Simulation summary

Calculations on antisite scandium on the strontium sublattice in SrSc₂Se₄O₁₂ [P-1] (growth conditions giving the lowest defect formation energy) with r2SCAN with HSE06 band edges yield a defect formation energy at mid-gap of 2.29 eV.